An O atom (bonded to 2 Ga and 1 Zn; 3.05 Å from the defect) at an O vacancy (charge 0; the missing O was bonded to 1 Ga and 3 Zn; nearest metals Zn at 1.5 Å, Ga at 1.7 Å, Zn at 2.0 Å, Zn at 3.1 Å and Zn at 3.2 Å) in amorphous Ga-Zn oxide (Ga:Zn = 1:2) was studied in LAK on r2SCAN geometries (remark: such values missed their lab check; a learned potential made the glass), where its C_Q(¹⁷O) equals 3.59 MHz. ZrO2, tetragonal, S.G. P42/nmc, 9.38% of cation sites occupied by Ce (cell and ions relaxed to zero stress, single Zr29Ce3O64 SQS cell) was studied in r2SCAN+rVV10 (remark: not checked against measurements), where its ε∞ (mean) equals 5.30. Within r2SCAN+rVV10, wurtzite Zn0.67Mg0.33O with Ce on 2.08% of the cation sites and compensating vacancies on 2.08% of the cation sites (stress-free, one quasi-random Zn30Mg16CeO48 cell) (remark: not checked against measurements) is found to have a longitudinal bulk acoustic wave velocity along the c axis, open circuit of 6.69 km s⁻¹. Within optB88-vdW//r2SCAN+rVV10, the reaction [C4H9S]* + Ru(EtCp)(dmpd) → dmpd* + [C4H9S]Ru(EtCp) (Ru(EtCp)(dmpd) = (2,4-dimethylpentadienyl)(ethylcyclopentadienyl)ruthenium) at a full inhibitor layer of butanethiol (bound by BuSH → C4H9S* + ½ H2; 5.6 per nm²) on TiN (100), bare (simulation cell cross-section 1.78 nm²) (remark: not checked against measurements; from a constrained structure, not a true saddle; the reference layer relaxed to a lower form) is found to have a transition-state energy relative to the separated reactants of 7.95 eV and a surface reaction barrier starting from the adsorbed state of 8.57 eV. Within optB88-vdW//rev-vdW-DF2, SiCl4 adsorbate on NbSi2(10-12), Si-terminated (remark: the same calculation in rev-vdW-DF2 missed its lab check on binding energies) is found to have a harmonic free energy of adsorption at 10 Pa and 200 °C of 0.66 eV, a harmonic free energy of adsorption at 10 Pa and 300 °C of 0.89 eV and a harmonic free energy of adsorption at 10 Pa and 400 °C of 1.11 eV. InMe3 adsorbed on α-cristobalite SiO2(101) with 4.9 single silanols per nm² (undissociated, 0.61 molecules/nm²) was studied in r2SCAN+rVV10 (remark: this method missed its lab check), where its E_ads (negative for stable adsorption) equals -0.87 eV. Within GGA-PBEsol, B interstitial at the 1/2⟨111⟩ 71° mixed dislocation in Mo (space group Im-3m, cubic) (b = 1/2⟨111⟩, line direction ⟨111⟩, slip plane (110), defect spacing of 8.1 Å along the line) is found to have a nearest-neighbor distance of B in the bulk of 1.98 Å and a net charge on the boron atom from Löwdin population analysis, in the bulk of -0.86 e. Within HSE06//r2SCAN+rVV10, a β-Si3N4(10-10) slab, initially clean, following replacement of nitrogen by fluorine (3.0 N nm⁻², 3 F for each) (1.32 nm^2 surface supercell) (remark: a rebuilt layer, which a real surface needn't reach) is found to have a change in vacuum level on surface modification, aligned to the potential in the slab interior of 0.85 eV. the removal of one fluorine atom from an isolated YF3 molecule to leave YF2 was studied in PBE0-D3(BJ)//ωB97X-D3(BJ) (remark: not checked against measurements), where its D_0 equals 6.51 eV. Within ωB97M-V//ωB97X-D3(BJ), the removal of one chlorine atom from an isolated CH2ClBr molecule to leave CH2Br (remark: not checked against measurements) is found to have a D_0 of 3.40 eV. The reaction RuCp2 → C10H9Ru* + H* (by C-H scission; RuCp2 = bis(cyclopentadienyl)ruthenium) at a full inhibitor layer of bis(dimethylamino)dimethylsilane (bound by SiMe2(NMe2)2 → SiC6H17N2* + ½ H2; 1.9 per nm²), less one molecule per cell, on bare Ru(0001) (1.57 nm² cell, gas at 10 Pa) was studied in transition-state theory on rev-vdW-DF2//r2SCAN+rVV10 (remark: not checked against measurements; assumes that the H is carried off; from a constrained structure, not a true saddle; the top may be a constrained point on the way into the layer; with estimated vibrations), where its log10(r_net / s⁻¹) per site at 150 °C, competing reactions neglected equals 4.2, its log10(r_net / s⁻¹) per site at 250 °C, competing reactions neglected equals 4.1 and its log10(r_net / s⁻¹) per site at 350 °C, competing reactions neglected equals 3.7. Within LAK on r2SCAN geometries, the O atom (of those within 4 Å) whose 1s level changes most at an O vacancy holding one H (charge +1) in amorphous InZnO_x (In/Zn = 5/1) (remark: such values missed their lab check; a learned potential made the glass) is found to have an unsigned ¹⁷O QCC (C_Q), avg. of 6 sites of 3.23 MHz, a smallest absolute ¹⁷O quadrupole coupling constant C_Q among 6 sites of 1.34 MHz, a maximum absolute nuclear quadrupole coupling constant C_Q of oxygen-17 among 6 sites of 5.19 MHz and a 1σ dispersion in the magnitude of C_Q (e²qQ/h) for ¹⁷O over 6 sites of 1.61 MHz. Within optB88-vdW//r2SCAN+rVV10, the reaction HfCp(NMe2)3 → C11H22HfN3* + H* (by C-H scission; HfCp(NMe2)3 = (cyclopentadienyl)tris(dimethylamido)hafnium) at a full inhibitor layer of acetic acid (bound by AcOH → C2H3O2* + ½ H2; 6.7 per nm²), less one molecule per cell, on clean (111) surface of copper (simulation cell cross-section 1.48 nm²) (remark: not checked against measurements; an unconfirmed saddle) is found to have a transition-state energy relative to the separated reactants of 0.40 eV, a surface reaction barrier starting from the adsorbed state of 1.27 eV and an inhibitor-induced shift in transition-state energy (inhibited minus uninhibited surface, each at its best site) of 0.93 eV. Within r2SCAN-D4//ωB97X-D3(BJ), the gas-phase ion-pair formation e⁻ + YI3 → YI2⁺ + I⁻ + e⁻ (remark: not checked against measurements) is found to have a 0 K thermochemical limit for the reaction of 7.30 eV. the gas-phase dissociative ionization e⁻ + AlPhCl → AlCl + Ph⁺ + 2 e⁻ was studied in r2SCAN-D4//ωB97X-D3(BJ) (remark: not checked against measurements), where its 0 K thermochemical limit for the reaction equals 10.24 eV. Within r²SCAN, an O atom (bonded to 3 Ga; 3.53 Å from the defect) at an O vacancy (charge 0; the missing O was bonded to 3 Ga; nearest metals Ga at 1.5 Å, Ga at 1.6 Å, Ga at 2.5 Å, Ga at 3.3 Å and Ga at 3.3 Å) in Ga2O3 (amorphous) (remark: not checked against measurements; a learned potential made the glass; with the core hole its sign may differ) is found to have an O 1s XPS binding energy shift (initial-state approximation) referenced to the mean of all O sites in the defect-free film of -0.33 eV and an initial-state O 1s core-level binding energy shift relative to the same atom in the defect-free structure of -0.01 eV. Randomly distributed Al_Ta substitutional defects in TaN (tantalum nitride) (space group Fm-3m, cubic) (mean over directions with stationary atoms, defect-to-lattice-site ratio 12.0:100, or 24% of the tantalum positions) was studied in PBEsol + Kubo-Greenwood (remark: not checked against measurements; the perfect host distorts too; part may come from the host's own distortion), where its ρ_res equals 126 μΩ cm and its specific residual resistivity of the defects ρ0/c equals 10 μΩ cm per % of sites. Within LAK on r2SCAN geometries, an O atom (bonded to 2 Ga and 2 Zn; 3.50 Å from the defect) at an O vacancy (charge +2; the missing O was bonded to 1 In, 1 Ga and 2 Zn; nearest metals Zn at 1.8 Å, In at 2.1 Å, Zn at 2.5 Å, Ga at 2.7 Å and Zn at 3.1 Å) in amorphous indium gallium zinc oxide with an atomic ratio of In:Ga:Zn = 2:1:3 (remark: such values missed their lab check; a learned potential made the glass; includes a lasting rearrangement of the glass) is found to have a C_Q(¹⁷O) of 2.90 MHz. wurtzite AlN with 25% Mg and 25% Si on the cation sublattice (cell and ions relaxed to zero stress, single Al24Mg12Si12N48 SQS cell) was studied in r²SCAN (remark: not checked against measurements), where its a-axis lattice parameter equals 3.128 Å and its lattice constant c equals 4.987 Å. the half-reaction [IrCl3(H2O)3]⁺(aq) + e⁻ → [IrCl3(H2O)3](aq) was studied in PBE0-D3(BJ)/SMD//B3LYP-D4 with no outer waters and a literature proton hydration energy (remark: the same calculation in ωB97M-V/SMD missed its lab check; the method's mean absolute error on like measurements is 0.38 V), where its standard electrode potential vs SHE equals 1.72 V. Within HSE, Zr_N in freestanding 1L ZrNCl (β phase) (remark: depends on the cell's size; the carrier is lower when delocalised; the same atoms are lower as another defect; such values missed their lab check) is found to have a trap level Et − Ev (0/1-) of 3.37 eV, a trap depth Ec − Et (0/1-) of -0.48 eV and a Fermi-level position of the 0/-1 charge-state transition, with the vacuum level as zero of -4.06 eV. Ta2AlC MAX phase (space group P63/mmc) ((10-10) top surface, current in that plane and perpendicular to [-12-10], single crystal with fully diffuse surfaces) was studied in r2SCAN + a Boltzmann size-effect model (remark: not checked against measurements; its bulk resistivity comes from a calculation that missed its lab check), where its film resistivity ρ at t = 5 nm, T = 295 K equals 99.8 μΩ cm, its film resistivity ρ at t = 10 nm, T = 295 K equals 77.2 μΩ cm and its film resistivity ρ at t = 20 nm, T = 295 K equals 64.4 μΩ cm. polar orthorhombic (Pca21) Hf0.75Zr0.25O2 with Al on 12.5% of the cation sites and compensating vacancies on 3.12% of the O sites (stress-free, one quasi-random Hf21Zr7Al4O62 cell, single domain, axis 1 the long one and 3 along the polarization as counted from fluorite) was studied in r²SCAN (remark: not checked against measurements), where its d33,f piezo coefficient of a clamped thin film (c-axis direction) equals -8.01 pm/V. atomic N adlayer on Al-terminated Al3Ta(110) (cell cross-section 1.4 nm^2) was studied in r2SCAN+rVV10//rev-vdW-DF2 (remark: not checked against measurements; the surface itself rearranges; at best metastable in rev-vdW-DF2; lies above a mixture of thinner and denser layers in rev-vdW-DF2; may be too high, as it was run without spin; may be far too high, as forms that rebuild the surface were set aside), where its average formation energy per adsorbed species at 8.6 per square nanometre, relative to N2 in the gas phase equals -0.92 eV and its average formation energy per adsorbed species at 10.8 per square nanometre, relative to N2 in the gas phase equals -0.89 eV.